{"compound": "AgF3", "space_group": "C2/m", "method": "r2SCAN+D3(BJ)", "remark": "doubtful: a missing or small moment may come from starting with too little spin, or none", "optical reflectivity at a wavelength of 589 nm [%]": 24.23, "589 nm refractive index": 2.651, "extinction coefficient κ (λ = 589 nm)": 0.815, "193 nm refractive index": 0.878, "extinction coefficient κ (λ = 193 nm)": 0.068}
{"compound": "TaZrTi2O8", "space_group": "P422", "method": "r2SCAN meta-GGA", "optical reflectivity at a wavelength of 589 nm [%]": 17.47, "589 nm refractive index": 2.433, "extinction coefficient κ (λ = 589 nm)": 0.074, "193 nm refractive index": 2.932, "extinction coefficient κ (λ = 193 nm)": 1.663}
{"compound": "NiPdSi", "space_group": "P4/nmm", "method": "r2SCAN meta-GGA", "optical reflectivity at a wavelength of 589 nm [%]": 53.98, "589 nm refractive index": 2.807, "extinction coefficient κ (λ = 589 nm)": 3.147, "193 nm refractive index": 1.668, "extinction coefficient κ (λ = 193 nm)": 1.990}
{"compound": "NbCo", "space_group": "P2/m", "method": "r2SCAN meta-GGA", "optical reflectivity at a wavelength of 589 nm [%]": 60.16, "589 nm refractive index": 3.603, "extinction coefficient κ (λ = 589 nm)": 3.871, "193 nm refractive index": 0.911, "extinction coefficient κ (λ = 193 nm)": 2.747}
{"compound": "La2Ir3RhGe4", "space_group": "P-4m2", "system": "at 20 GPa", "method": "r2SCAN+rVV10", "optical reflectivity at a wavelength of 589 nm [%]": 49.80, "extinction coefficient κ (λ = 589 nm)": 2.811, "193 nm refractive index": 1.970, "extinction coefficient κ (λ = 193 nm)": 1.758}
{"compound": "Ta2Zn", "space_group": "Fmmm", "method": "OFR2", "optical reflectivity at a wavelength of 589 nm [%]": 52.91, "589 nm refractive index": 3.024, "extinction coefficient κ (λ = 589 nm)": 3.081, "193 nm refractive index": 1.501, "extinction coefficient κ (λ = 193 nm)": 2.569}
{"compound": "SrNbF6", "space_group": "Fm-3m", "system": "ε = -3.6% along [110], all other strain components zero", "method": "DFT (PBEsol)", "optical reflectivity at a wavelength of 589 nm [%]": 3.015, "589 nm refractive index": 1.420, "extinction coefficient κ (λ = 589 nm)": 0.004, "193 nm refractive index": 1.951, "extinction coefficient κ (λ = 193 nm)": 0.023}
{"compound": "NaFeO6I", "space_group": "P312", "system": "pressure: 5 GPa", "method": "DFT (PBEsol)", "optical reflectivity at a wavelength of 589 nm [%]": 24.53, "589 nm refractive index": 2.761, "extinction coefficient κ (λ = 589 nm)": 0.699, "193 nm refractive index": 1.571, "extinction coefficient κ (λ = 193 nm)": 1.110}
{"compound": "TiW2Mn", "space_group": "P4/nmm", "system": "biaxially strained by +2.4% in the (001) plane, cell otherwise fixed", "method": "LAK", "optical reflectivity at a wavelength of 589 nm [%]": 55.55, "589 nm refractive index": 4.145, "extinction coefficient κ (λ = 589 nm)": 3.290, "193 nm refractive index": 1.076, "extinction coefficient κ (λ = 193 nm)": 2.928}
{"compound": "CaCu4SbAs", "space_group": "Cmmm", "system": "pressure: 12 GPa", "method": "r2SCAN meta-GGA", "optical reflectivity at a wavelength of 589 nm [%]": 49.40, "589 nm refractive index": 3.634, "extinction coefficient κ (λ = 589 nm)": 2.694, "193 nm refractive index": 1.653, "extinction coefficient κ (λ = 193 nm)": 1.979}
{"compound": "AgMnS2", "space_group": "P63/mmc", "method": "DFT (PBEsol)", "optical reflectivity at a wavelength of 589 nm [%]": 38.90, "589 nm refractive index": 3.139, "extinction coefficient κ (λ = 589 nm)": 1.849, "193 nm refractive index": 1.350, "extinction coefficient κ (λ = 193 nm)": 1.403}
{"compound": "NiAg8", "space_group": "I4/mmm", "method": "r2SCAN meta-GGA", "optical reflectivity at a wavelength of 589 nm [%]": 83.36, "589 nm refractive index": 0.917, "extinction coefficient κ (λ = 589 nm)": 4.286, "extinction coefficient κ (λ = 193 nm)": 1.419}